DFT results

CsCl-type MgY(210) surface by r²SCAN => γ_surf 1.12 J m⁻²
NbMoB (Cmcm), (111) surface by r²SCAN => γ_surf 3.03 J m⁻²